First-principles data

We ran r2SCAN+rVV10 on Pt2CaGeSi (P4/nmm, #129) and found that its V/N is 17.9 Å³/atom.